Computed values

When CrMo2S4 [C2/c] is calculated with r²SCAN, the mean Bader atomic volume of chromium is 10.6 Å3, the mean Bader atomic volume of molybdenum is 12.8 Å3 and the mean Bader atomic volume of sulfur is 20.1 Å3.
When Ba3Al2PuO8 [P-3m1] is calculated with r²SCAN+U, the mean Bader atomic volume of barium is 24.2 Å3, the mean Bader atomic volume of aluminum is 3.6 Å3, the mean Bader atomic volume of plutonium is 15.4 Å3 and the mean Bader atomic volume of oxygen is 16.2 Å3.
When Zr4Rh2N [Fd-3m] is calculated with r²SCAN, the mean Bader atomic volume of zirconium is 14.3 Å3, the mean Bader atomic volume of rhodium is 24.7 Å3 and the mean Bader atomic volume of nitrogen is 12.4 Å3.
We ran r²SCAN+rVV10 on MgGaBi2 [P4/mmm] and found that its mean Bader atomic volume of magnesium is 8.2 Å3, its mean Bader atomic volume of gallium is 22.8 Å3 and its mean Bader atomic volume of bismuth is 36.1 Å3.
We ran r²SCAN on Na3PtH4 [Cmcm] and found that its mean Bader atomic volume of sodium is 10.6 Å3, its mean Bader atomic volume of platinum is 34.2 Å3 and its mean Bader atomic volume of hydrogen is 11.8 Å3.
When Nb2NiTe6 [C2/m] is calculated with r²SCAN+rVV10, the mean Bader atomic volume of nickel is 15.3 Å3, the mean Bader atomic volume of niobium is 15.1 Å3 and the mean Bader atomic volume of tellurium is 32.8 Å3.
When In5GaBi [P4/mmm] is calculated with r²SCAN, the mean Bader atomic volume of indium is 26.9 Å3, the mean Bader atomic volume of gallium is 22.1 Å3 and the mean Bader atomic volume of bismuth is 32.1 Å3.
When Ba3Rh6PtB2 [R-3m] is calculated with r²SCAN, the mean Bader atomic volume of barium is 21.8 Å3, the mean Bader atomic volume of rhodium is 18.0 Å3, the mean Bader atomic volume of platinum is 23.2 Å3 and the mean Bader atomic volume of boron is 7.3 Å3.
We ran r²SCAN on Ca2SiO4 [P21/c] and found that its mean Bader atomic volume of calcium is 12.1 Å3, its mean Bader atomic volume of silicon is 2.8 Å3 and its mean Bader atomic volume of oxygen is 16.8 Å3.
When BaMg9Ag3 [C2/m] is calculated with r²SCAN, the mean Bader atomic volume of barium is 29.8 Å3, the mean Bader atomic volume of magnesium is 14.7 Å3 and the mean Bader atomic volume of silver is 45.1 Å3.
We ran r²SCAN+rVV10 on C8H8Cl2N2 [P21/c] and found that its mean Bader atomic volume of carbon is 9.5 Å3, its mean Bader atomic volume of hydrogen is 5.5 Å3, its mean Bader atomic volume of nitrogen is 13.8 Å3 and its mean Bader atomic volume of chlorine is 33.9 Å3.
We ran r²SCAN+rVV10 on C4H4ClN3 [P2_1/c] and found that its mean Bader atomic volume of carbon is 8.3 Å3, its mean Bader atomic volume of hydrogen is 4.6 Å3, its mean Bader atomic volume of nitrogen is 16.1 Å3 and its mean Bader atomic volume of chlorine is 29.7 Å3.